DFT results

formula, symmetry, case, theory, remark, result
4H-SiC, P63mc, "Al on Si's site next to interstitial O, 4H polytype, charge 0, spin 1/2, on the quasi-cubic site of Si, about Cs symmetry, nucleus: Si with 4 C at 1.82 to 1.88 Å, 1.82 Å from the atom with the most spin, mean of 2 alike", PBEsol on HSE06 geometries, -, Voronoi spin population of the atom 0.011 electrons
silicon, -, "substitutional Ag, charge -1, spin 1, about C3v symmetry, nucleus: Si with 4 Si at 2.36 Å, 5.94 Å from the atom with the most spin, mean of 6 alike", r2SCAN on HSE06 geometries, the ground state is unsure, Voronoi spin population of the atom 0.035 electrons
bixbyite indium(III) oxide, "Ia-3, #206", "In vacancy next to substitutional F on the O site, charge -1, spin 1/2, on the In site with 6 O at a mean 2.19 Å, about C1 symmetry, nucleus: F with 3 In at 2.21 to 2.31 Å, part of the defect, 4.61 Å from the atom with the most spin", r2SCAN on HSE06 geometries, this charge is never the stable one, Voronoi spin population of the atom 0.000 electrons
hexagonal lanthana, "P-3m1, #164", "O self-interstitial next to the H interstitial, charge 0, spin 1/2, about Cs symmetry, nucleus: La with 7 O at 2.32 to 2.68 Å, 2.32 Å from the atom with the most spin", DD-PBE0 on HSE06 geometries, this charge is never the stable one, Voronoi spin population of the atom 0.027 electrons
α-quartz silica, "P3_221, #154", "Fe interstitial, charge +2, spin 2, about C1 symmetry, nucleus: Si with 4 O at 1.58 to 1.67 Å, 2.85 Å from the atom with the most spin, mean of 2 alike", PBEsol on HSE06 geometries, -, Voronoi spin population of the atom 0.002 electrons
monoclinic ZrO2, P21/c, "C on O's site next to a vacancy of O, charge -1, spin 1/2, on the O site with 4 Zr at a mean 2.21 Å and the O site with 3 Zr at a mean 2.09 Å, about C1 symmetry, nucleus: Zr with 5 O at 2.07 to 2.32 Å and 1 C at 2.10 Å, 3.47 Å from the atom with the most spin", HSE06, -, Voronoi spin population of the atom 0.166 electrons; s-orbital spin population in the atom's PAW sphere 0.009 electrons; l = 1 component of the spin population in the atom's PAW sphere 0.003 electrons; d-projected spin magnetization within the atom's PAW sphere 0.070 electrons; f-orbital spin population in the atom's PAW sphere 0.001 electrons
zinc-blende SiGe, -, "Si vacancy next to substitutional P on the Si site, an ordered alloy, charge 0, spin 1/2, about C1 symmetry, nucleus: Ge with 3 Si at 2.42 to 2.50 Å, 3.64 Å from the atom with the most spin", PBEsol on HSE06 geometries, the ground state is unsure, Voronoi spin population of the atom 0.044 electrons
gallium nitride, -, "substitutional Ge on the N site, charge +2, spin 3/2, about C3v symmetry, nucleus: Ga with 4 N at 1.92 to 1.96 Å, 5.0 Å from the atom with the most spin, mean of 6 alike", HSE06, -, Voronoi spin population of the atom 0.006 electrons; l = 1 component of the spin population in the atom's PAW sphere 0.005 electrons; d-projected spin magnetization within the atom's PAW sphere 0.003 electrons
monoclinic hafnia, "P2_1/c, #14", "oxygen divacancy, charge -1, spin 1/2, on the O site with 4 Hf at a mean 2.20 Å and the O site with 4 Hf at a mean 2.20 Å, about Ci symmetry, nucleus: Hf with 6 O at 2.04 to 2.26 Å, 3.32 Å from the atom with the most spin, mean of 2 alike", HSE06, -, Voronoi spin population of the atom 0.061 electrons; l = 1 component of the spin population in the atom's PAW sphere 0.001 electrons; d-projected spin magnetization within the atom's PAW sphere 0.043 electrons
β-silicon nitride, -, "N vacancy next to substitutional Ti on the Si site, charge -2, spin 1/2, on the N site with 3 Si at a mean 1.74 Å, about Cs symmetry, nucleus: Si with 4 N at 1.67 to 1.75 Å, 3.02 Å from the atom with the most spin", PBEsol on HSE06 geometries, -, Voronoi spin population of the atom 0.034 electrons
HZO, "Pc, #7", "substitutional Ge on the Hf site, polar orthorhombic phase, Hf and Zr in alternate (001) planes, charge -1, spin 1/2, about C1 symmetry, nucleus: Zr with 7 O at 2.06 to 2.29 Å, 3.45 Å from the atom with the most spin", r2SCAN on HSE06 geometries, this charge is never the stable one, Voronoi spin population of the atom 0.003 electrons
alpha-Al2O3, R-3c, "interstitial Fe, charge +3, spin 1/2, about Ci symmetry, nucleus: Fe with 6 O at 1.88 to 1.89 Å and 2 Al at 2.27 Å, part of the defect and with the most spin", DD-PBE0 on HSE06 geometries, -, Voronoi spin population of the atom 0.987 electrons
zinc oxide, -, "H interstitial next to substitutional Cu on the Zn site, charge +1, spin 1/2, about Cs symmetry, nucleus: Cu with 3 O at 1.84 to 1.90 Å and 1 H at 1.99 Å, part of the defect and with the most spin", r2SCAN on HSE06 geometries, -, Voronoi spin population of the atom 0.597 electrons
β-Ga2O3, C2/m, "interstitial N, charge +1, spin 1, about Cs symmetry, nucleus: Ga with 5 O at 1.91 to 2.09 Å and 1 N at 2.04 Å, 2.04 Å from the atom with the most spin, mean of 2 alike", HSE06, -, Voronoi spin population of the atom 0.037 electrons; s-orbital spin population in the atom's PAW sphere 0.009 electrons; l = 1 component of the spin population in the atom's PAW sphere 0.018 electrons; d-projected spin magnetization within the atom's PAW sphere 0.017 electrons
rutile titanium dioxide, "P4_2/mnm, #136", "O vacancy, charge 0, spin 1, about C1 symmetry, nucleus: Ti with 6 O at 2.00 to 2.03 Å, with the most spin", r2SCAN on HSE06 geometries, -, Voronoi spin population of the atom 0.485 electrons